{"compound": "MgO (magnesium oxide)", "system": "titanium on the magnesium site, spin state with total moment 0 μB for defect charge +2 and 1 μB for defect charge +1", "method": "HISS", "remark": "this method missed its lab check", "(2+/1+) CTL above the VBM [eV]": 3.29, "(2+/1+) CTL below the CBM [eV]": 4.52}